Task: estimate the HSE06 ΔSCF on r²SCAN geometries result for Al on Si's site in Si2N2O (Cmc21) (charge -1, atom: N with 2 Si at 1.68 Å and 1 Al at 1.83 Å, 1.8 Å from the defect) (remark: such values missed their lab check).
Answer: change in nitrogen 1s binding energy from its perfect-crystal value -1.61 eV